Simulation summary

Compound  Space group  System  Method  Result
Al2VO5  Cmcm  (001) surface, 9.6 Å film  PBEsol+DMFT  largest lasting moment of a d shell in the paramagnet 1.008 μB; largest instantaneous moment of a d shell 1.585 μB
TaRuSi  P21/m  (0 1 0)-oriented surface, 5.6 Å film  PBEsol+DMFT  largest lasting moment of a d shell in the paramagnet 0.169 μB; largest instantaneous moment of a d shell 1.506 μB; mass enhancement of the quasiparticles 1.082